[r2SCAN molecular dynamics] bare In0.5Ga0.5As(110), recoil ejection of Ga from the surface, kick 50° from the outward normal at a random open azimuth to the Ga atom, which has 3 Ga-As bonds to the surface and lies 0.84 Å below the highest atom, 1.46 nm² cell at 0 K, one trajectory after a recoil of 11.49 eV: local magnetic moment in the atomic spheres of the Ga at 14.27 fs = 0.00 Bohr magnetons, local magnetic moment in the atomic spheres of the Ga at 29.9 fs = 0.14 Bohr magnetons, local magnetic moment in the atomic spheres of the Ga at 44.45 fs = 0.02 Bohr magnetons, local magnetic moment in the atomic spheres of the Ga at 61.23 fs = 0.00 Bohr magnetons, local magnetic moment in the atomic spheres of the Ga at 80.24 fs = 0.00 Bohr magnetons, local magnetic moment in the atomic spheres of the Ga at 97.58 fs = 0.00 Bohr magnetons